Compound	Symmetry	System	Method	Remark	Formation energy E_f [eV]
Sc2Pd2Pb	P4/mbm	neutral Pb vacancy, 30-atom cell, from the pure elements	vdW-DF-C09	doubtful: it includes the strain energy of another functional's geometry	2.48
PtNb2Se6	C2/m	neutral O interstitial, 27-atom cell, from the pure elements	rVV10	-	-0.75
Ta3W3Mo	Cm	neutral Mo vacancy, 28-atom cell, from the pure elements	DFT-r2SCAN	-	4.07
Mg15Si	P-6m2	neutral vacancy on the Mg sublattice (V_Mg) (site 5 of 5), supercell of 48 atoms, under silicon-rich conditions	PET-OMAD-S (machine-learned potential)	-	0.74
LaPtSbO6	P312	neutral interstitial Sb (Sb_i), 54-atom host supercell, chemical potentials taken from the elemental phases	r2SCAN+D3(BJ)	-	2.52
Ge7C	P-43m	neutral vacancy on the Ge sublattice (V_Ge) (next to 1 C), supercell of 32 atoms, under carbon-rich conditions	MACE-MPA-0 (machine-learned potential)	-	1.43
double perovskite Ca2FeSbO6	-	neutral He interstitial (He_i), 40-atom host supercell, chemical potentials taken from the elemental phases	DFT-r2SCAN	not the ground state	1.72
Mg2ZrPt3	P4/mmm	neutral vacancy on the Pt sublattice (V_Pt) (next to 4 Mg, 4 Pt and 4 Zr), 24-atom host supercell, chemical potentials taken from the elemental phases	MS-B86bl	doubtful: it includes the strain energy of another functional's geometry	2.47
RuCo2Ni	P3m1	neutral Ru on the Co site (Ru_Co) (next to 9 Co and 3 Ni), 36-atom host supercell, chemical potentials taken from the elemental phases	DFT-r2SCAN	-	0.40
Ca2PtGe2	C2/m	neutral vacancy on the Ca sublattice (V_Ca) (11-fold site), 30-atom host supercell, chemical potentials taken from the elemental phases	DFT-HSE06	doubtful: it includes the strain energy of another functional's geometry	3.30
Ba5Ga2Sb	Fmmm	neutral Ga vacancy (site 2 of 2), 32-atom cell, from the pure elements	PET-MAD-S 1.6 (machine-learned potential)	doubtful: it relaxed to a cell whose proportions differ from the given one's by over 8%	1.60
ThFe2Si2	I4/mmm	neutral Fe on the Th site (Fe_Th), 25-atom host supercell, chemical potentials taken from the elemental phases	DFT-PBEsol	-	4.74
ordered Cs2Rb0.5K0.5Sb	P-6m2	neutral vacancy on the Sb sublattice (V_Sb) (next to 8 Cs and 3 Rb), 32-atom host supercell, chemical potentials taken from the elemental phases	DFT-HSE06	doubtful: it includes the strain energy of another functional's geometry	2.56
ordered W0.25Mo0.75Se1.25Te0.75	Pm	neutral W on the Te site (W_Te) (site 3 of 3), 24-atom host supercell, chemical potentials taken from the elemental phases	r2SCAN+rVV10	-	5.21
Mg2PdBi	P4/mmm	neutral Pd on the Bi site (Pd_Bi), 32-atom host supercell, chemical potentials taken from the elemental phases	MS1	doubtful: it includes the strain energy of another functional's geometry	-0.79
NaNiSO4F	C2/c	neutral vacancy on the F sublattice (V_F), 32-atom host supercell, chemical potentials taken from the elemental phases	r2SCAN+rVV10	not the ground state; doubtful: it includes the strain energy of another functional's geometry	5.12
La3Y2ScTe6	C2/m	neutral vacancy on the Y sublattice (V_Y), 36-atom host supercell, chemical potentials taken from the elemental phases	DFT-HSE06	doubtful: it includes the strain energy of another functional's geometry	0.77
ordered TaW0.25Mo0.75	Pmmm	neutral vacancy on the Mo sublattice (V_Mo) (site 2 of 2), 32-atom host supercell, chemical potentials taken from the elemental phases	DFT-PBEsol	-	3.53
Sr2IrCu3Ga4	P-4m2	neutral Ir interstitial, 30-atom cell, from the pure elements	DFT-HSE06	doubtful: it includes the strain energy of another functional's geometry	0.71
MgPb2S2Se	I4/mmm	neutral vacancy on the Pb sublattice (V_Pb), 30-atom host supercell, chemical potentials taken from the elemental phases	optB86b-vdW	doubtful: it includes the strain energy of another functional's geometry	2.51
Ga2AlBP4	P3m1	neutral P on the Al site (P_Al), 32-atom host supercell, chemical potentials taken from the elemental phases	DFT-r2SCAN	doubtful	2.94
Na6S2O9	I4/mmm	neutral vacancy on the S sublattice (V_S), 34-atom host supercell, chemical potentials taken from the elemental phases	DFT (LDA)	doubtful: it includes the strain energy of another functional's geometry	14.02
SrRhIrGe2	I-4m2	neutral vacancy on the Rh sublattice (V_Rh), 25-atom host supercell, chemical potentials taken from the elemental phases	DFT-HSE06	doubtful: it includes the strain energy of another functional's geometry	2.15
LiCaAs	P4/nmm	neutral Ca on the Li site (Ca_Li), 24-atom host supercell, chemical potentials taken from the elemental phases	DFT (LDA)	doubtful: it includes the strain energy of another functional's geometry	1.13